formula & space group & case & theory & remark & result \\
\hline
Cu(Me-amd) adsorbed on Al/Cu-terminated θ-CuAl2(101) & - & Me-amd: N,N'-dimethylacetamidinate & r²SCAN+rVV10//rev-vdW-DF2 & the same calculation in rev-vdW-DF2 missed its lab check on binding energies & harmonic free energy of adsorption at 10 Pa (200 °C) -3.89 eV; harmonic free energy of adsorption at 10 Pa (300 °C) -3.59 eV; harmonic free energy of adsorption at 10 Pa (400 °C) -3.28 eV \\
luzonite Ga$_3$AlAs$_4$ & - & Cd$_{Ga}$, chemically ordered alloy, elemental reservoirs (Δμ$_i$ = 0 for all species) & r²SCAN with HSE06 band edges & not checked against measurements & formation energy with Fermi level in mid gap 0.81 eV; most stable charge with Fermi level in mid gap -1 e \\
m-WO$_3$(001) (clean) & - & reaction WF6 → WF5* + F* (dissociative adsorption), 1.08 nm² surface cell & r²SCAN+rVV10 & this method missed its lab check on barriers & activation barrier (from the adsorbed state) 0.42 eV; transition-state energy (relative to the separated reactants) -0.26 eV; reverse barrier 0.32 eV; overall barrier (largest rise from any state to a later one) 0.42 eV \\
clean GaP(110) slab & - & reaction Te(C2H5)2(g) → TeC2H5* + C2H5* (dissociative adsorption; TeC2H5 goes to the Ga atom and C2H5 to the P atom) at two bonded surface atoms (bare Ga and bare P), 1.25 nm² supercell & HSE06-D3(BJ)//r²SCAN+rVV10 & its k-points omit Γ, so the gap may be too wide & computed gap of the thin slab with its surface states (before the step) 2.34 eV; highest occupied level of the slab (before the step, relative to vacuum) -6.03 eV; lowest unoccupied level of the slab (before the step, relative to vacuum) -3.69 eV; computed gap of the thin slab with its surface states (at the transition state) 1.70 eV; computed gap of the thin slab with its surface states (with the products adsorbed) 1.75 eV \\
transition state of the gas-phase reaction Hf(MeCp)2(CH3)2 + SiF(OH)(OSiH3)2 → Hf(OSiF(OSiH3)2)(MeCp)(CH3)2 + MeCpH & - & singlet path; second reactant: a molecular model of a silanol beside a fluoride; surface modeled: silica; MeCpH: 1-methylcyclopentadiene & ωB97X-D3(BJ) & - & Hf-C distance (breaking bond) 2.59 Å; Hf-C Mayer bond order (breaking bond) 0.74; H-O distance (breaking bond) 1.22 Å; H-O Mayer bond order (breaking bond) 0.37; Hf-O distance (forming bond) 2.16 Å; Hf-O Mayer bond order (forming bond) 0.47 \\
ruthenium & P6$_3$/mmc & (0001) cleavage through a layer of substitutional Cu on Ru sites, Cu coverage of the plane 15.79 atoms nm⁻² or 1 per primitive 1×1 cell, no net cell charge, cleavage through a 2.13 Å interlayer gap & PBEsol on rescaled r²SCAN geometries & not checked against measurements & relaxed work of separation (both faces together) 4.10 J/m² \\
Ni$_3$Sn$_4$ & C2/m & Ni$_3$Sn$_4$-type, b < c < a, β = 105°, tensile σ along [001], all other σ$_{ij}$ = 0 & r²SCAN & not checked against measurements & engineering tensile strain at the peak stress 10 % \\
tungsten disilicide & I4/mmm & V$_{Si}$ & RPBE + dilute-defect thermodynamics & the same calculation in r2SCAN missed its lab check on diffusion in compounds; may not be converged with the cell's size & effective (Arrhenius) formation energy at 300 °C (stoichiometric crystal) 1.72 eV; effective (Arrhenius) formation energy at 300 °C (0.2 at.% excess Si) 2.58 eV; effective (Arrhenius) formation energy at 300 °C (0.2 at.% excess W) 0.14 eV \\
initially bare monoclinic HfO2(-111), then modified (O replaced by 2 F: 0.8 per nm²) & - & recoil ejection of HfF2 from the surface, kick along the outward normal to the group HfF2 as a whole with ligands that it shared with its neighbours, which has 5 Hf-O and 3 F-Hf bonds to the surface and whose Hf lies 1.23 Å below the highest atom, 1.31 nm² cell at 0 K, one trajectory after a recoil of 21.24 eV, the departing fragment being the kicked atoms with any ligands that hung on them, less any that have broken away & r²SCAN molecular dynamics & - & rise of the departing fragment (at 129.7 fs) 3.52 Å; rise of the departing fragment (at 171.08 fs) 4.01 Å; rise of the departing fragment (at 222.78 fs) 4.50 Å \\
Ge$_4$SeS$_3$ & P$\bar{1}$ & Sr$_{Ge}$, alloy with ordered site occupancy, 2i crystallographic site with 3 adjacent sulfur atoms, 2.44 Å away on average & HSE06 & - & only stable charge 0.00 e \\
diamond cubic Si & Fd-3m & Pt on Si's site next to interstitial Li, charge -1, spin 1, about Cs symmetry, nucleus: Si with 4 Si at 2.36 Å, 5.96 Å from the atom with the most spin, mean of 4 alike & HSE06 & the ground state is unsure; sensitive to the k-mesh & net spin on the atom (in its Voronoi cell) 0.030 electrons; net s spin on the atom (in its PAW sphere) 0.004 electrons; net p spin on the atom (in its PAW sphere) 0.011 electrons; net d spin on the atom (in its PAW sphere) 0.001 electrons \\
the gas-phase dissociative ionization e⁻ + Ru(CO)2(tBu-dad) → Ru(CO)(tBu-dad) + CO⁺ + 2 e⁻ & - & tBu-dad: 1,4-di-tert-butyl-1,4-diazabutadiene & ωB97M-V//ωB97X-D3(BJ) & not checked against measurements; a ground state's spin is unsure & thermochemical threshold energy at 0 K 16.05 eV \\
Si-rich hydrogenated amorphous silicon nitride (a-SiN:H, 13 at.% H, Si$_{52}$N$_{56}$H$_{16}$ supercell) & - & one Ar atom, most favorable site in one cell, center to nearest glass atom 2.47 Å before insertion, shortest contact after insertion 2.62 Å for Ar–H, no thermal motion & r²SCAN+rVV10 & the glass is a bond-switching model & Bader charge of Ar -0.03 e; largest displacement of an atom of the glass 0.17 Å; strain energy of the glass 0.04 eV \\
amorphous phase of In-Ga-Zn-O with 1:1:4 cation stoichiometry & - & O atom (bonded to 2 In and 2 Zn; 2.91 Å from the defect) at an O vacancy holding two H (charge +2; as one H on metal and a hydroxyl; the missing O was bonded to 2 In and 2 Zn; nearest metals In at 1.9 Å, Zn at 2.1 Å, Zn at 2.2 Å, Ga at 3.1 Å and In at 3.2 Å) & r²SCAN & such values missed their lab check; a learned potential made the glass & quadrupole coupling C_Q of ¹⁷O 3.33 MHz; field-gradient asymmetry η 0.83 \\
the gas-phase dissociation AlMe2(hmds)⁺ → AlMe(hmds)⁺ (rearranged) + CH3 & - & hmds: bis(trimethylsilyl)amido & ωB97M-V//ωB97X-D3(BJ) & not checked against measurements & dissociation energy at 0 K 0.99 eV \\
O-deficient orthorhombic Pca2_1 Hf$_{0.5}$Zr$_{0.5}$O$_2$ with uncompensated vacancies on 1.56% of the O sites & - & (111) layer under equibiaxial strain of +2%, one Hf$_{16}$Zr$_{16}$O$_{63}$ special quasi-random cell, domain-wall-free switching with interchange of spacer and polar sublayers & HSE06 on r²SCAN+rVV10 geometries & not checked against measurements; may be too low, as this method's own top may lie elsewhere; another path to the same state is lower & switching barrier 43.6 meV per formula unit \\
an O vacancy with added H near the interface of Si4O5N2 on Si(001) & - & 1.5 Å into the amorphous Si4O5N2 from interface 1 & HSE06 & one site in one model; the passivant doesn't stay bonded at the defect; its rebonding leaves an atom further out short of a bond; this method missed its lab check & isotropic Si-29 hyperfine coupling of the atom with the most spin (charge state 0) -200.2 MHz \\
H atom in an interstitial position near the boundary between orthorhombic HfO$_2$(100) and amorphous Al$_2$O$_3$ & - & 6.3 Å into the orthorhombic HfO2 from interface 2, bonded to 1 O at charge +1, bonded to 2 Hf at charge -1, Fermi level at the VBM of orthorhombic HfO2, against H2 molecules & r²SCAN & one site in one model; its depth differs with its charge; not checked against measurements & formation energy (charge +1) -1.97 eV \\
MgZn$_3$Se$_4$ & P$\bar{4}$3m & Ca$_{Mg}$, ordered alloy & HSE06 & - & only stable charge 0.00 e \\
cubic yttrium oxide & Ia$\bar{3}$ & V$_{O}$–V$_{Y}$ center, -2 charge state, spin-1/2, at the Y site with 6 O neighbors at an average distance of 2.28 Å, near-C1 symmetry & DD-PBE0 on HSE06 geometries & - & net spin on all the O atoms 0.29 electrons; net spin on all the Y atoms 0.71 electrons \\
CdF$_2$(111) & - & reaction Cd* + F* + Zn(C2H5)2(g) → Cd(C2H5)* + ZnF(C2H5)(g) at a top Cd atom (originally bonded to 7 F), 1.50 nm² surface cell & HSE06-D3(BJ)//r²SCAN+rVV10 & not checked against measurements; a state may be metastable & reaction energy of the ligand's uptake 0.73 eV \\
transition state of the gas-phase abstraction Si(CH3)3(N(CH3)2) + O → Si(CH2)(CH3)2(N(CH3)2) + OH & - & reaction path with spin multiplicity 3 & ωB97X-D3(BJ) & - & C-H distance (breaking bond) 1.28 Å; C-H Mayer bond order (breaking bond) 0.57; O-H distance (forming bond) 1.25 Å; O-H Mayer bond order (forming bond) 0.47 \\
reaction TiCp(NH)Cl3* → TiCpCl3* + NH* on N/Ti-terminated TiN(100) & - & - & harmonic transition-state theory on optB88-vdW//rev-vdW-DF2 & the same calculation in rev-vdW-DF2 missed its lab check on barriers; an adsorbed state has a lower form, perhaps behind a barrier & log10 of the backward rate constant in s⁻¹ (300 °C, per site at unit coverages) 7.1 \\
gallium-doped ZrO$_2$ in the polar Pca2_1 phase, Ga on 6.25% of cation sites with compensating V_O on 1.56% of O sites & - & Zr$_{30}$Ga$_2$O$_{63}$ SQS (one configuration), (111) film strained biaxially by +2%, collective polarization reversal, anions crossing the cation planes, Pbcm-mediated & GGA-PBEsol & not checked against measurements & switching barrier 151.8 meV per formula unit; energy of the reversed state relative to the start, with the dopants left in place 13.0 meV per formula unit; spontaneous polarization (half the charge switched along c) 78.6 μC/cm² \\